DFT results

| Crystal | Case | Functional | Remark | Reaction energy ΔE for taking up the ligand [eV] |
|---|---|---|---|---|
| fluorinated alpha-Al₂O₃(0001), 10.2 F/nm² | reaction Al(NMe2)2* + F* + HNMe2(g) → Al(NMe2)3* + HF(g) at a top Al atom (originally bonded to 3 F and 3 O), surface: rebuilt, cell area: 1.37 nm² | rev-vdW-DF2//r2SCAN+rVV10 | not checked against measurements; a state may be metastable; the starting site has a lower form; the surface has many rebuilt forms, and lower ones may exist | 1.31 |
| fluorinated bixbyite In2O3(111), with 3.4 F per nm² | reaction In* + F* + Ga(NMe2)3(g) → In(NMe2)* + GaF(NMe2)2(g) at a top In atom (originally bonded to 3 O and 3 F), 1.78 nm² cell | r2SCAN+rVV10 | not checked against measurements | 0.06 |
| HfF₄(100) | reaction Hf* + F* + iPrOH(g) → Hf(OiPr)* + HF(g) at a top Hf atom (originally bonded to 6 F), in-plane supercell area: 1.52 nm2 | RPBE//r2SCAN+rVV10 | not checked against measurements | 0.22 |
| α-AlF₃(01-12), five-coordinated site | reaction Al(NMe2)2* + F* + HNMe2(g) → Al(NMe2)3* + HF(g) at a top Al atom (originally bonded to 5 F), in-plane supercell area: 1.92 nm2 | HSE06-D3(BJ)//r2SCAN+rVV10 | not checked against measurements; a state may be metastable | 1.26 |